Simulation summary

When Au$_{5}$CuSn$_{6}$ in P$\bar{3}$1m is calculated with DFT (r2SCAN), the volume is 22.2 Å³ per atom.
We ran hybrid DFT (HSE06) on an In-for-Ga substitution (8-fold site) in MgNi$_{4}$Ga$_{3}$ in R$\bar{3}$m (substituted fraction x = 1/12) and found that its density of states within about 0.4 eV of the Fermi level is 0.295 states/eV per atom.
When Sc$_{2}$CuS$_{2}$Te$_{2}$O$_{14}$ in P$\bar{1}$ is calculated with DFT (PBEsol) (remark: doubtful: a reported test of magnetic order or of stability may not show what is said of it), the hole mass (harmonic mean over directions) is 3.560 m_e.
When a Pb-for-Zr substitution in c-Zr$_{3}$N$_{4}$ (substituted fraction x = 1/12) is calculated with PET-OMAD-S+D3(BJ) (machine-learned potential), the substitution energy is 7.91 eV.
When the (101) surface of Ti4Ru5Sn in P4/mmm (9.0 Å film) is calculated with HISS, the work function is 3.63 eV.
When a neutral Ag-on-Al antisite in Ag2AlTe3 in Cc (36-atom cell) is calculated with DFT (PBEsol), the mean outward shift of the defect site's first shell of neighbours is 0.058 Å and the largest shift of a host atom is 0.093 Å.
When a Zr-for-Nb substitution in TiNbWO$_{8}$ in Amm2 (substituted fraction x = 1/4) is calculated with hybrid DFT (HSE06) (remark: doubtful: the cell isn't fully relaxed), the substitution energy is 0.37 eV.
We ran DFT (r2SCAN) on a neutral Tl vacancy (site 1 of 2) in Tl6SI4 in P4/mnc (44-atom cell) (remark: doubtful: the moment doesn't fit the electron count, so bands are partly filled on this k-mesh) and found that its net spin moment of the cell is 0.750 μB and its largest spin moment on one atom is 0.224 μB.
When a Sb-for-Se substitution (next to 4 La and 1 Se) in LaSe$_{2}$ in C2/m (substituted fraction x = 1/16) is calculated with PBEsol0, the calculated gap between filled and empty levels is 0.935 eV, the net spin moment of the cell is 1 μB and the largest spin moment on one atom is 0.277 μB.
When CaTlSbCl$_{6}$ in P312 is calculated with DFT (PBEsol), the lowest optical phonon at the zone centre (negative if imaginary) is 27.54 cm⁻¹, the mean electronic relative permittivity is 3.625, the long-wavelength refractive index (mean over directions) is 1.904 and the birefringence (extraordinary less ordinary index) is -0.050.
When the (010) surface of Ca2AlSi in Amm2 (6.6 Å film) is calculated with HISS, the work function is 3.45 eV.
We ran r2SCAN+D4 on a Sb-for-Se substitution in SeO$_{2}$ in P2$_{1}$2$_{1}$2$_{1}$ (substituted fraction x = 1/8) and found that its net spin moment of the cell is 1 μB and its largest spin moment on one atom is 0.141 μB.